DFT results

When dissolved Os in HfB2 (P6/mmm) (rich limits set by the pure elements or spontaneous vacancies, ignoring other compounds) is calculated with r2SCAN meta-GGA (remark: this method missed its lab check; may not be converged with the cell's size; this route is in doubt), the Q (V_Hf mechanism, equilibrium, Hf-rich, from the most stable site) is 9.55 eV and the Q (V_Hf mechanism, equilibrium, B-rich, from the most stable site) is 6.15 eV.